{"compound": "loss of one H atom from adsorbed HCOO to the Cu(111) surface, leaving CO2* and H*", "method": "rev-vdW-DF2", "C-H distance in the transition state (breaking bond) [Å]": 1.47, "magnitude of the transition state's imaginary frequency (rigid slab) [cm-1]": 527, "net Bader charge on the adsorbate in the transition state [e]": -0.52, "zero-point correction to the forward barrier [eV]": -0.18}
{"compound": "the reaction Al(CH3)3* + RhCl(PF3)2* → Al(CH3)3Cl* + Rh(PF3)2* on Rh(211)", "method": "r2SCAN+rVV10//rev-vdW-DF2", "remark": "this method puts whole depositions too far uphill; a bond is so stretched that an adsorbate may be little more than its pieces; a pose with a barely broken bond is lower; the slab's lower magnetic state isn't used", "reaction energy (each species adsorbed separately) [eV]": 0.88}
{"compound": "Mo(CO)6 on β-Si3N4(0001) with surface coverages of 6.0 NH2/nm² and 6.0 NH/nm²", "system": "molecular adsorption, coverage 0.67 nm⁻²", "method": "r2SCAN+rVV10", "remark": "not checked against measurements", "adsorption energy (negative if bound) [eV]": -0.43}
{"compound": "low-density amorphous structure of InGaZnO4 at 5.53 grams per cubic centimetre", "system": "O atom (bonded to 2 In and 1 Ga; 3.99 Å from the defect) at an O vacancy (charge +2; the missing O was bonded to 2 In and 2 Zn; nearest metals In at 2.0 Å, Zn at 2.5 Å, In at 2.6 Å, Zn at 3.1 Å and Zn at 3.3 Å)", "method": "DFT-r2SCAN", "remark": "such values missed their lab check; a learned potential made the glass; includes a lasting rearrangement of the glass", "quadrupole coupling C_Q of ¹⁷O [MHz]": 5.98, "field-gradient asymmetry η": 0.47}
{"compound": "wurtzite aluminum nitride", "space_group": "P6_3mc, no. 186", "system": "substitutional As impurity at the Al site, defect charge of +2", "method": "DFT-PBEsol", "distance from As to N (the 4 nearest N) [Å]": 1.83, "stretching force constant between As and N (the 4 nearest N) [eV/Å²]": 13.5}
{"compound": "tetragonal ZrO2 in P42/nmc with Ga at 6.25% and Sc at 6.25% of the cation sites and O vacancies at 3.12% of the O sites for charge neutrality", "system": "zero pressure, one Zr28Ga2Sc2O62 SQS", "method": "r2SCAN+rVV10", "density [g/cm³]": 5.939, "effective polar phonon frequency [cm-1]": 267}
{"compound": "amorphous In-Ga-Zn-O (In:Ga:Zn = 1:2:1)", "system": "Ga atom (bonded to 4 O; 2.71 Å from the defect) at interstitial H (charge -1; as H on metal; nearest metals In at 1.8 Å, Ga at 2.2 Å, Ga at 2.7 Å, Zn at 3.1 Å and In at 3.1 Å)", "method": "DFT-r2SCAN", "remark": "such values missed their lab check; a learned potential made the glass; usually not the lowest form at this charge", "quadrupole coupling C_Q of ⁷¹Ga [MHz]": -22.7, "field-gradient asymmetry η": 0.70}
{"compound": "gas-phase reaction ZnMe(NEtMe) → Zn(NEtMe) + Me", "method": "a collision-limit estimate on ωB97M(2)//PBE0-D3(BJ)", "remark": "not checked against measurements", "log10 of an upper bound on the high-pressure rate constant in s⁻¹ (200 °C)": -17.8, "log10 of an upper bound on the high-pressure rate constant in s⁻¹ (300 °C)": -11.5, "log10 of an upper bound on the high-pressure rate constant in s⁻¹ (400 °C)": -7.0}
{"compound": "adsorbate-free Ru (0001) facet", "system": "C atom (bonded to 3 C and Ru; one of 2 alike) of intact adsorbed tricarbonyl(2,3-dimethylbutadiene)ruthenium, areal coverage of 0.99 per square nanometer", "method": "r2SCAN+rVV10", "remark": "at best metastable, as a reacted form is lower", "shortest bond length C-C [Å]": 1.43, "longest bond length C-C [Å]": 1.50, "bond length C-Ru [Å]": 2.23, "height above the adsorbate-free surface's top heavy atom [Å]": 4.5}
{"compound": "zinc blende cadmium telluride", "space_group": "F-43m, no. 216", "system": "H at an interstitial site, charge-state-specific ground-state geometry", "method": "DFT-r2SCAN", "remark": "not checked against measurements", "transition level above valence band (+1/-1) [eV]": 1.02, "pressure coefficient of the transition level's height above the valence band (+1/-1) [meV/GPa]": -69, "pressure coefficient of the transition level's depth below the conduction band (+1/-1) [meV/GPa]": 149}
{"compound": "bilayer of α-In2Se3-type In2S3 (fourfold side down) in AbBcA CbBaC stacking", "system": "stacking listed bottom to top, anions in uppercase", "method": "optB86b-vdW", "remark": "not checked against measurements; rough, as the gap is nearly or fully closed; a layer's own planes slip at some shifts, so it may keep its form only by symmetry", "valence band maximum relative to the vacuum above [eV]": -7.157, "conduction band minimum relative to the vacuum above [eV]": -7.143}
{"compound": "amorphous InZnO_x (In/Zn = 1/3)", "system": "Zn atom (bonded to 4 O; 2.34 Å from the defect) at an O vacancy holding one H (charge +1; as H on metal; the missing O was bonded to 1 In and 3 Zn; nearest metals In at 1.9 Å, Zn at 2.0 Å, Zn at 2.0 Å, Zn at 2.3 Å and Zn at 3.4 Å)", "method": "DFT-r2SCAN", "remark": "not checked against measurements; a learned potential made the glass; includes a lasting rearrangement of the glass; without the cell's charged background, about 0.2 eV higher per unit of positive charge; with the core hole its sign may differ", "initial-state Zn 1s binding-energy shift (relative to its element's mean in the defect-free film) [eV]": 0.26, "initial-state Zn 1s binding-energy shift (relative to the same atom without the defect) [eV]": 0.01}
{"compound": "AlH2(N(CH3)2)* → AlH2* + N(CH3)2* on the W(110) surface", "method": "optB88-vdW//rev-vdW-DF2", "remark": "the same calculation in rev-vdW-DF2 missed its lab check", "activation barrier from the adsorbed reactant [eV]": 0.47, "energy of the transition state relative to the gas-phase reactant [eV]": -2.83}
{"compound": "zirconium-doped wurtzite Al0.75Sc0.25N (12.5% of the cation sites) with 4.17% compensating cation vacancies", "system": "zero pressure, one Al28Sc12Zr6N48 SQS", "method": "r2SCAN+rVV10", "effective coordination number of Al": 4.0, "mean bond length of Al [Å]": 1.906, "effective coordination number of Zr": 4.4, "mean bond length of Zr [Å]": 2.105, "effective coordination number of Sc": 4.1, "mean bond length of Sc [Å]": 2.097}
{"compound": "O(2×1)/Mo(110) with threefold-hollow adsorption at θ_O = 0.5", "system": "N atom (bonded to 3 H, and to Mo of the surface) of intact adsorbed NH3, areal coverage of 0.89 per square nanometer", "method": "PBEsol ΔSCF on r2SCAN+rVV10 geometries", "core-level N 1s binding energy (from the Fermi level, calibrated to one measured line) [eV]": 400.22}
{"compound": "the reaction CH3N* → CH2N* + H* on Co/Si-terminated CoSi(100)", "method": "r2SCAN+rVV10//rev-vdW-DF2", "remark": "the same calculation in rev-vdW-DF2 missed its lab check; the slab's lower magnetic state isn't used", "activation barrier from the adsorbed reactant [eV]": 0.58}
{"compound": "Al/Sc-terminated Al3Sc(111) with adsorbed CH4", "method": "rev-vdW-DF2", "C-H bond length within the adsorbate [Å]": 1.10}
{"compound": "beta′-AgZn", "method": "RPBE + Boltzmann transport with electron-phonon scattering", "remark": "the same calculation in r2SCAN missed its lab check", "phonon-limited resistivity at 295 K [μΩ cm]": 7.18, "electron mean free path at 295 K, as ρλ over the phonon-limited resistivity [nm]": 11.8}
{"compound": "Ta on the Zr sublattice at the 180° domain boundary on (010) in polar orthorhombic ZrO2 (Pca2_1, No. 29)", "system": "defect of charge +1 at (0, 0, 0) in paraelectric parent coordinates, one per 54 Å² of Pbca-like wall, tetragonal pattern inverted, polar layers unshifted", "method": "r2SCAN+rVV10", "remark": "not checked against measurements; uncorrected for its images' field, which can attract the wall", "binding energy to the wall (positive if they attract) [eV]": -0.005, "size of its energy difference between the two domains [eV]": 0.001}
{"compound": "the gas-phase dissociation TeF → Te + F", "method": "B2GP-PLYP-D3(BJ)//ωB97X-D3(BJ)", "remark": "not checked against measurements", "bond dissociation energy at 0 K [eV]": 3.43}
{"compound": "electron-impact cracking of Si(SiH3)Cl2 gas to SiCl2⁺ + SiH3 + 2e⁻", "method": "B2GP-PLYP-D3(BJ)//ωB97X-D3(BJ)", "remark": "not checked against measurements", "thermochemical threshold energy at 0 K [eV]": 11.08}
{"compound": "an isolated pair of neutral Cs and Lu atoms", "system": "lowest electronic state found, head-on collision, by centre-of-mass energy", "method": "scalar-relativistic CCSD(T)", "remark": "not checked against measurements; less sure, as one determinant describes the pair poorly", "distance of closest approach (at 3 eV) [Å]": 2.341}
{"compound": "gaseous NiBr(NH2)⁺", "system": "doublet, cation of: amidobromonickel", "method": "ωB97X-D3(BJ)", "remark": "a ground state's spin is unsure", "Hirshfeld charge on the Ni atom [e]": 0.55, "Hirshfeld charge on the Br atom [e]": 0.06, "Hirshfeld charge on the amido ligand [e]": 0.39, "Hirshfeld spin population on the Ni atom": 1.50, "Hirshfeld spin population on the Br atom": 0.38, "Hirshfeld spin population on the amido ligand": -0.89}
{"compound": "the gas-phase reaction AlCl2(OCH2CF3) → AlCl2 + OCH2CF3", "method": "a collision-limit estimate on CCSD(T)//PBE0-D3(BJ)", "remark": "not checked against measurements", "log10 of an upper bound on the high-pressure rate constant in s⁻¹ (200 °C)": -35.0, "log10 of an upper bound on the high-pressure rate constant in s⁻¹ (300 °C)": -25.4, "log10 of an upper bound on the high-pressure rate constant in s⁻¹ (400 °C)": -18.7}